Computed values

tetragonal Al₃Ti (I4/mmm), free-standing (112) slab, 1.14 nm thick,, D022 structure, 5 atomic layers by PBEsol on rescaled r2SCAN geometries (remark: functionals differ widely on its moments) -> N(EF) 0.547 states/(eV atom)
a-InGaZnO₄ obtained at a quenching rate of 270 K ps⁻¹, O atom (bonded to 3 In; 2.74 Å from the defect) at an O vacancy holding two H (charge 0; as two H on metals; the missing O was bonded to 2 In, 1 Ga and 1 Zn; nearest metals Ga at 1.8 Å, In at 2.2 Å, In at 2.3 Å, Zn at 2.3 Å and In at 3.6 Å) by r²SCAN (remark: such values missed their lab check; a learned potential made the glass) -> nuclear quadrupole coupling constant C_Q of ¹⁷O -3.89 MHz, EFG tensor asymmetry 0.88
w-AlN, N_Al, spin-polarized, total moment 1 μB at charge state -1 and 2 μB at charge state -2 by DD-r2SCAN -> mass-weighted lattice relaxation ΔQ between the -1 and -2 charge states 5.02 amu^½ Å, maximum atomic displacement between charge states -1 and -2 0.97 Å
gaseous AsH2(SH), name: (sulfanyl)arsine by ωB97M-V without VV10//ωB97X-D3(BJ) (remark: not checked against measurements) -> average static electronic dipole polarizability 8.38 Å3
Cu(Me-amd) adsorbed on Cu(111), Me-amd: N,N'-dimethylacetamidinate by RPBE//rev-vdW-DF2 (remark: the same calculation in rev-vdW-DF2 missed its lab check) -> chemisorption or physisorption energy (negative if bound) -1.47 eV, formation energy w.r.t. Cu(s) + CH₄(g) + NH₃(g) + H₂(g) 6.50 eV
α-cristobalite SiO2(101) with 4.9 single silanols per nm², etch step (*CH2)SiF2(CH3) + HCl(g) → *CH3 + SiClF2(CH3)(g) (HCl breaking the last Si-C back bond), 1.63 nm² cell by transition-state theory on RPBE//r2SCAN+rVV10 (remark: r2SCAN+rVV10 missed its lab check on barriers) -> log10 of the reaction rate per free site in s⁻¹ from the gas phase at 1 Torr and 25 °C -29.5, log10 of the reaction rate per free site in s⁻¹ from the gas phase at 1 Torr and 250 °C -15.8, log10 of the reaction rate per free site in s⁻¹ from the gas phase at 1 Torr and 600 °C -8.4
pseudomorphic Ta overlayer on clean cubic TaN(100) by r2SCAN+rVV10 (remark: this method missed its lab check on wetting; includes a change of the substrate itself; a soft, vacancy-free slab, unlike the real crystal; the slab's layers can slide, which moves energies by 0.2 eV) -> energy cost per atom of growing monolayer 3 from strain-free bulk metal -0.13 eV
hexagonal Ru (P6₃/mmc), cleavage along the (011̄2) plane, cleaved between atomic layers spaced 0.53 Å apart by r²SCAN -> broken-bond density 58.4 per nm², longitudinal elastic constant normal to the plane 619 GPa